According to r2SCAN molecular dynamics, the recoil ejection of Ru from the surface of clean Ru(10-10) surface (17.2 eV recoil of the topmost Ru atom (8 Ru-Ru bonds to the surface) at 50° to the outward normal, random open azimuth, 0.92 nm² supercell, 0 K, one trajectory) has a kinetic energy of the Ru along the normal (at 14.08 fs) of 6.53 eV, a kinetic energy of the Ru along the normal (at 29.16 fs) of 6.41 eV, a kinetic energy of the Ru along the normal (at 42.95 fs) of 5.90 eV, a kinetic energy of the Ru along the normal (at 58.91 fs) of 4.52 eV, a kinetic energy of the Ru along the normal (at 77.38 fs) of 3.08 eV and a kinetic energy of the Ru along the normal (at 100.45 fs) of 1.89 eV.